Computed values

According to MACE-MPA-0 (machine-learned potential), a neutral La vacancy (14-fold site) in La5In2As (I4/mcm) (32-atom cell, from the pure elements) has a ΔEf of 1.85 eV.
According to DFT (LDA), a neutral N interstitial (N(i)) in ZrPS (C2/m) (30-atom cell, from the pure elements) (remark: doubtful: it includes the strain energy of another functional's geometry) has a ΔEf of -0.53 eV.
According to DFT (PBEsol), neutral antisite Pt on the Ta sublattice (PtTa) (site 1 of 2) in TaPt (Pmma) (24-atom cell, Ta-rich) has a ΔEf of 1.83 eV.
At the MACE-MPA-0 (machine-learned potential) level, neutral antisite Sc on the Y sublattice (ScY) in Y2Sc2BBr5 (C2/m) (30-atom cell, from the pure elements) shows a ΔEf of 0.19 eV.
At the DFT (PBEsol) level, neutral antisite Al on the Se sublattice (AlSe) (site 1 of 4) in GaAl4Se7 (Pmn21) (24-atom cell, from the pure elements) shows a ΔEf of 1.48 eV.
At the SevenNet-0 (machine-learned potential) level, a neutral Ba vacancy (VBa) (site 2 of 2) in BaSb (P-62m) (36-atom cell, Ba-rich) shows a ΔEf of 3.01 eV.
According to DFT (PBEsol), neutral antisite In on the Ga sublattice (InGa) in MgIn4Ga4 (I4/mmm) (27-atom cell, from the pure elements) has a ΔEf of 0.02 eV.
At the MACE-MPA-0 (machine-learned potential) level, a neutral Rh vacancy (site 3 of 3) in V3Rh5 (Amm2) (32-atom cell, Rh-rich) shows a ΔEf of 2.61 eV.
According to hybrid DFT (HSE06), a neutral Rh vacancy (VRh) (next to 2 Pt and 10 Rh) in Rh5Pt (P-62m) (36-atom cell, Rh-rich) (remark: doubtful: it includes the strain energy of another functional's geometry) has a ΔEf of 1.13 eV.
At the SevenNet-0 (machine-learned potential) level, neutral antisite Ga on the Fe sublattice (Ga(Fe)) in VFe4Ga3 (I4/mmm) (32-atom cell, from the pure elements) shows a ΔEf of 0.92 eV.
According to SevenNet-l3i5 (machine-learned potential), a neutral La vacancy (VLa) (7-fold site) in La3Pd4 (P21/m) (28-atom cell, La-rich) has a ΔEf of 2.41 eV.
According to DFT (PBEsol), neutral antisite In on the Ga sublattice (InGa) (site 1 of 2) in InGa2P3 (R3) (24-atom cell, from the pure elements) has a ΔEf of 0.62 eV.